When Pb4Mg2S3Se3 (C2/m) is calculated with DFT (r2SCAN), the volumetric mass density is 6.649 g cm⁻³, the ⟨dNN⟩ is 2.789 Å, the cell parameter a is 7.185 Å, the cell length b is 12.56 Å, the unit-cell edge length c is 7.191 Å and the β (conventional cell) is 111.3 deg. When orthorhombic Rb3NbO4 (Imm2) is calculated with DFT (r2SCAN), the volumetric mass density is 3.616 g cm⁻³, the ⟨dNN⟩ is 2.152 Å, the cell parameter a is 6.419 Å, the cell length b is 8.745 Å, the unit-cell edge length c is 6.762 Å and the Rb-site bond distance averaged over the first neighbor shell is 2.816 Å. When Zr3NbZn2 (P4/mmm) is calculated with DFT (PBEsol), the volumetric mass density is 7.438 g cm⁻³, the ⟨dNN⟩ is 2.883 Å, the cell parameter a is 3.389 Å, the unit-cell edge length c is 9.669 Å and the average nearest-neighbor distance at the 14-coordinate Zn site is 3.074 Å. We ran DFT (r2SCAN) on orthorhombic La2CuAu (Amm2) and found that its volumetric mass density is 8.407 g cm⁻³, its ⟨dNN⟩ is 3.025 Å, its cell parameter a is 4.708 Å, its cell length b is 3.963 Å, its unit-cell edge length c is 11.40 Å and its average nearest-neighbor distance at the 9-coordinate Cu site is 3.110 Å.